DFT results

The (100) surface of AgSn (space group I4/m) (10.6 Å film) was studied in HSE12s, where its WF equals 4.23 eV.